Formula & Space group & Case & Functional & Calculated E$_{gap}$ (HOMO-LUMO) [eV] \\
\hline
Cd2STe & P3m1 & under +3% of biaxial strain in the (0001) plane (on the ordered crystal's own axes) & GGA-PBEsol & 0.117 \\
ordered Ge$_{0.5}$Sn$_{2.5}$N$_{4}$ & F$\bar{4}$3m & Sb$_{\mathrm{Sn}}$ (4-fold site), 20% Sb & PBEsol+D3 & 0.000 \\
Cl$_{6}$CsRbSn & F$\bar{4}$3m & neutral Cs$_{\mathrm{Rb}}$, 36-atom cell & DFT-LDA & 1.884 \\
PtSiZr & Pnma & neutral Va$_{\mathrm{Si}}$, 24-atom cell & LDA (VWN) & 0.000 \\
CdHgI4 & P-4m2 & neutral Cd vacancy, 24-atom cell & HSE06@PBE & 1.473 \\
SiGe & R-3m & - & GFN1-xTB (tight binding) & 0.109 \\
GeSi3O8 & Immm & Ag substituting for Si (site 1 of 2), 1 in 9 & PBE0 & 0.000 \\
Se$_{4}$SnZr & P$\bar{3}$m1 & - & PBE+D3(BJ) & 0.115 \\